Formula, Space group, Case, Method, Remark, Surface energy σ [J m-2]
Au-Cu-Ga compound Au4CuGa, "Cmmm, No. 65", "(010) face, 16.3 Å thick", hybrid DFT (HSE06), doubtful: it includes the strain energy of another functional's geometry, 0.8
Sc2S3 (scandium(III) sulfide), "C2/c, No. 15", "(010) face, 5.4 Å thick", SevenNet-0 (machine-learned potential), -, 0.6